Calculated properties

Formula & Symmetry & Functional & V/N [Å^3/atom] \\
\hline
AuGaF8 & P-1 & r2SCAN+rVV10 & 13.2 \\